Simulation summary

DFT (PBEsol) predicts that N on the O site in FrYO2 in P6_3/mmc, hexagonal (1 of 16 replaced) has a total magnetic moment per cell of 1 μB and a maximum site-projected spin moment of 0.699 μB.
DFT (PBEsol) gives a Pd3AgTe(010) slab in P2_1/m, monoclinic (4.7-Å-thick slab) a work function Φ of 4.55 eV.
MS0 gives Fe on the Ta site (site 1 of 2) in BiTaO4 in P-1, triclinic (1 of 4 replaced) a total magnetic moment per cell of 3.001 μB and a maximum site-projected spin moment of 2.076 μB.
r2SCAN meta-GGA gives In2GaAlTe4 in I-42m a computed HOMO-LUMO gap of 0.127 eV.
PBEsol+DMFT predicts that a Fe2Co3(10-11) slab in R-3m, rhombohedral (4.2-Å-thick slab) (remark: not the ground state) has a computed band-gap energy of 0.00 eV.
PET-OMAD-S (machine-learned potential) gives Zn on the In site in Ti4InSnC2 in P-6m2, hexagonal (1 of 4 replaced) a ΔE_sub of 0.54 eV.
DFT (PBEsol) gives a WPd4(001) slab in I4/m, tetragonal (7.6-Å-thick slab) a N(E) within ~0.2 eV of EF of 0.863 states/eV per atom.
PBEsol+SOC predicts that a (001) thin film of ZrTiSn (roughly 8 angstroms thick, using the ordered phase's crystallographic axes, outermost tin atoms replaced by silicon) has a work function Φ of 3.58 eV.